DFT results

Within r2SCAN meta-GGA, Mg2CoZn2In (C2/m) is found to have a mean bond length between the In site and its 12 nearest neighbours of 2.838 Å.

In2Cu (C2/c) was studied in r2SCAN meta-GGA, where its mean bond length between the In site and its 12 nearest neighbours equals 3.132 Å.

Within DFT (PBEsol), AgIn4 (#12) is found to have a mean bond length between the In site and its 12 nearest neighbours of 3.240 Å.